Computed values

Q: What does r2SCAN molecular dynamics give for the recoil ejection of NH2 from the surface of clean TiN(100) surface after addition of 5.6 H/nm² (kick along the outward normal to the group NH2 as a whole, which has 2 N-Ti bonds to the surface and whose N lies 0.71 Å below the highest atom, 0.71 nm² cell at 0 K, one trajectory after a recoil of 4.055 eV)?
A: The net restoring force F acting on the recoiling NH$_{2}$ at 8 fs is 2.62 eV/Å, the net restoring force F acting on the recoiling NH$_{2}$ at 16.95 fs is 2.46 eV/Å, the net restoring force F acting on the recoiling NH$_{2}$ at 30.45 fs is 1.59 eV/Å, the net restoring force F acting on the recoiling NH$_{2}$ at 48.45 fs is 0.49 eV/Å and the net restoring force F acting on the recoiling NH$_{2}$ at 70.95 fs is 0.16 eV/Å.

Task: estimate the r2SCAN meta-GGA result for As_Ga substitutional defect at a 90° Shockley partial with Ga core in gallium phosphide (F$\bar{4}$3m, No. 216) (Burgers vector 1/6⟨112⟩, line along ⟨110⟩, glide plane (111), core structure: glide set, with the double-period reconstruction, one defect per 15.4 Å of line).
Answer: d$_{NN}$(As) at the dislocation core, q = +2 2.35 Å, q_Löwdin(As) at the dislocation core, defect charge q = +2 0.25 e, lowest-energy site to core center distance (q = +2) 3.0 Å and Voronoi excess volume, before segregation, of its most favourable core site at charge +2 4.7 %

Q: What does r2SCAN ΔSCF on r2SCAN+rVV10 geometries give for a Si atom (bonded to 4 F, and to O of the surface) of intact adsorbed SiF4 on clean monoclinic ZrO$_{2}$($\bar{1}$11) surface (coverage 0.75 per nm²) (remark: not checked against measurements; at best metastable, as a reacted form is lower)?
A: The Si 2p3/2 binding energy shift relative to Si bonded to 4 F in gas-phase SiF$_{4}$ is -3.19 eV, the initial-state contribution to the silicon 2p3/2 chemical shift from silicon with 4 bonded fluorine neighbours in SiF$_{4}$ vapour is -1.09 eV and the Si 2p3/2 BE shift due to final-state effects, referenced to Si with 4 bonded F neighbors in SiF$_{4}$ vapor is -2.10 eV.

Q: What does RPBE ΔSCF on r2SCAN+rVV10 geometries give for an N atom (in C2H6N; bonded to 2 C, and to Ta of the surface) of reacted Sn(NMe2)4 (split into C6H18N3Sn (on Ta) and C2H6N (on Ta)) on TaN(100) (cubic, clean, distorted) (coverage 0.65 per nm²) (remark: its lab check passed, but had no case like this; the thin slab distorts; the surface is metastable, as it has a lower form; the slab is probably too thin, so it may be 0.4 eV off; other products may be lower)?
A: The N 1s core-level binding energy (CLBE, Fermi-level reference, aligned to one measured peak) is 398.25 eV and the N 1s BE shift from the substrate signal is -0.20 eV.

Task: estimate the HSE06-D3(BJ)//r2SCAN+rVV10 result for the reaction O-H* + GaMe3 → O-GaMe2* + CH4 (first ligand exchange) on hydroxylated α-Al$_{2}$O$_{3}$(0001), with 5.1 terminal OH and 5.1 bridging OH per nm² (1.37 nm² cell).
Answer: calculated electronic gap of the thin slab model with its surface states prior to the reaction step 6.73 eV, highest occupied level of the slab relative to the vacuum level before the reaction -8.36 eV, lowest unoccupied eigenvalue of the slab prior to the step (E$_{vac}$ = 0) -1.63 eV, calculated thin-slab band gap including surface states at the transition state 5.51 eV, calculated E$_{gap}$ (thin slab, incl. surface states, after reaction, any gas product removed) 6.09 eV and vacuum-referenced highest occupied level of the reacted slab once any volatile product has desorbed -7.40 eV

Task: estimate the harmonic transition-state theory on optB88-vdW//rev-vdW-DF2 result for NH$_{3}$(ads) → NH$_{2}$(ads) + H(ads) on TaSi$_{2}$(10$\bar{1}$2) (Si termination, N precoverage 7.9 nm⁻²) (1.53 nm² cell) (remark: the same calculation in rev-vdW-DF2 missed its lab check on clean surfaces' barriers; the surface itself rearranges; the barrier may be too high, as the path starts above the reactants' lowest state; the layer rearranges into a higher form than its reference, and a lower one may exist; the search may have missed a lower arrangement of the layer; may include a further rebuilding of the surface).
Answer: log10 of the forward rate constant in s⁻¹ at 200 °C -0.5, log10 of the forward rate constant in s⁻¹ at 300 °C 1.9, log10 of the forward rate constant in s⁻¹ at 400 °C 3.6 and log10 of the reverse rate constant in s⁻¹ at 300 °C, per site at unit coverages -7.1

Task: estimate the binary-encounter-Bethe (BEB) theory on G0W0 levels//ωB97X-D3(BJ) result for gaseous GeF4(py) (name: tetrafluoro(pyridine)germanium) (remark: not checked against measurements).
Answer: total electron impact ionisation cross-section at 12 eV 0.129 Å², total electron impact ionisation cross-section at 15 eV 0.974 Å², total electron impact ionisation cross-section at 20 eV 4.32 Å², total electron impact ionisation cross-section at 30 eV 10.5 Å², total electron impact ionisation cross-section at 50 eV 16.6 Å² and total electron impact ionisation cross-section at 70 eV 18.7 Å²

Q: What does r2SCAN meta-GGA give for substitutional Y on the Si site in rhodium silicide (Pnma, No. 62) (rich limits set by the pure elements or spontaneous vacancies, ignoring other compounds) (remark: not checked against measurements)?
A: The solution energy of Y under Rh-rich conditions, relative to bulk Y is 0.24 eV and the solution energy of Y under Si-rich conditions, relative to bulk Y is 1.94 eV.

Q: What does HSE06 ΔSCF on r2SCAN+rVV10 geometries give for a C atom (bonded to 3 H and N; one of 4 alike) of intact adsorbed Hf(NEtMe)4 on a-SiO$_{2}$ (4.1 OH/nm²) (coverage 0.69 per nm²) (remark: not checked against measurements; one small patch, and a learned potential made the glass; the surface is metastable, as it has a lower form; at best metastable, as a reacted form is lower)?
A: The C 1s core-level shift (CLS) vs. C bonded to 3 H and N in gas-phase TEMAH, averaged over 4 such atoms is 0.07 eV.

Q: What does RPBE on r2SCAN geometries give for substitutional Bi on the Rh site in rhodium aluminide (Pm$\bar{3}$m, No. 221) (remark: not checked against measurements; may not be converged with the cell's size)?
A: The solution energy of Bi relative to bulk Bi and bulk Rh is 6.15 eV.

Q: What does r2SCAN on HSE06 geometries give for a vacancy–F defect pair (V$_{\mathrm{O}}$–F$_{\mathrm{O}}$) in hafnium oxide (Pca2$_{1}$, No. 29) (charge 0, spin 1/2, on the O site with 3 Hf at a mean 2.10 Å and the O site with 4 Hf at a mean 2.18 Å, about C1 symmetry, nucleus: Hf with 7 O at 2.03 to 2.26 Å, 5.9 Å from the atom with the most spin) (remark: hardly checked against measurements for such a metal; the electron may be partly the host's own; the orbital term is left out, and may be large; the isotropic part lacks core polarization)?
A: The isotropic component of the ¹⁷⁷Hf hyperfine tensor is 9.42 MHz and the ¹⁷⁷Hf dipolar HFC A$_{dip}$ (A∥ = A$_{iso}$ + 2A_dip) is 0.39 MHz.

Q: What does HSE06 on r2SCAN geometries give for a Ga atom (bonded to 4 O at 1.82 to 1.89 Å) (the lower in coupling of 2 such) in amorphous 3:2:1 indium-gallium-zinc oxide (defect-free, quenched sample 7) (remark: such values missed their lab check; a learned potential made the glass)?
A: The ⁷¹Ga quadrupole coupling C_Q (eQV_zz/h) is 14.6 MHz.